Task: estimate the ωB97X-D3(BJ) result for the gas-phase ligand exchange RhCl3 + BBr3 → RhBrCl2 + BBr2Cl (remark: a ground state's spin is unsure).
Answer: Rh-Br bond length in the first product (bond formed by the reaction) 2.29 Å, BO_Mayer(Rh–Br) of the new bond in product 1 1.13 and Rh Hirshfeld charge (first product) 0.44 e